Calculated properties

* reaction Mo(C6H6)2* + O* → Mo(cyclo[CCHCHCHCHCH])(C6H6)* + OH* on Mo(321): RPBE//rev-vdW-DF2 (remark: this method puts whole depositions too far uphill) energy of reaction with all species adsorbed separately -0.62 eV
* clean (110) facet of W, reaction [C5H7O2]* + HfCp2Me2 → Me* + [C5H7O2]Hf(C5H5)2Me* (HfCp2Me2 = bis(cyclopentadienyl)dimethylhafnium) at a full inhibitor layer of acetylacetone (enol) (bound by Hacac → C5H7O2* + ½ H2; 2.7 per nm²), 1.48 nm² cell: rev-vdW-DF2//r²SCAN+rVV10 (remark: not checked against measurements) energy of the adsorbed products relative to the separated reactants 0.24 eV
* cyclo[CH(SiCl2)CHCHCHCH](ad) → C5H5(ad) + SiCl2(ad) step on the Si termination of hexagonal MoSi2(10-11): optB88-vdW//rev-vdW-DF2 (remark: not checked against measurements) energy of reaction with all species adsorbed separately 0.40 eV
* reaction Ru(CH2CHCHCH2)(PhEt)* → Ru(cyclo[C(CHCH3)CHCHCHCHCH])(CH2CHCHCH2)* + H* on Ru(10-11), PhEt: ethylbenzene: optB88-vdW//rev-vdW-DF2 (remark: this method puts whole depositions too far uphill; a bond is so stretched that an adsorbate may be little more than its pieces) energy of reaction with all species adsorbed separately -0.60 eV